compound  symmetry  system  theory  lowest zone-center optical phonon frequency (negative if imaginary) [cm^-1]
tungsten disulphide  -  sheet, uniaxially strained in-plane by +2%, normal to a shortest lattice vector, remaining dimensions unchanged  MACE-MPA-0+D3(BJ) (machine-learned potential)  262.7
rhombohedral SrMgSeTe  R3m  -  revPBE+D3(BJ)  95.49
orthorhombic TiTaGe₂Si₂  F222  -  MACE-MPA-0 (machine-learned potential)  103.5
hexagonal nickel monophosphide  P6₃/mmc  cell parameters taken from NiAs  GGA-PBE  -55.76
1T-platinum(IV) sulfide  -  cell parameters taken from PtSe₂  PBE+D3(BJ)  250.6
PdIn  Pm-3m  -0.5% uniaxial strain along [001]  GGA-PBEsol  144.6
monoclinic Nb₂TiRuO₈  P2/m  -  SevenNet-l3i5 (machine-learned potential)  59.76
tetragonal TiNiAl₂  I4/mmm  -  MACE-MPA-0 (machine-learned potential)  151.1
monoclinic Sn₄GeSi₇  Pm  -  GFN1-xTB (tight binding)  14.00
tetragonal Ta₃Mo  P4/mmm  (001) plane strained biaxially by -0.75%  PET-OMAD-S (machine-learned potential)  110.0
Ti₃C₂Ge MAX phase  -  under biaxial strain of +1.5% in the (0001) plane, other dimensions fixed  MACE-MPA-0 (machine-learned potential)  73.48
orthorhombic hafnium germanate  Cmmm  -  MACE-MPA-0 (machine-learned potential)  134.3